DFT results

the reaction Al(acac)Cl* → AlCl* + acac* on Al/Cu-terminated η2-CuAl(001) (axes b < c < a), acac: acetylacetonate by rev-vdW-DF2 -> Al-O distance in the transition state (breaking bond) 3.40 Å, magnitude of the transition state's imaginary frequency (rigid slab) 19 cm-1, net Bader charge on the adsorbate in the transition state -0.92 e, zero-point correction to the forward barrier -0.03 eV